rhombohedral BiAlO3 [R3c]; full matrix elements in PBEsol, on HSE06's bands; electron mobility calculated with full electron–phonon matrix elements 65 cm² V⁻¹ s⁻¹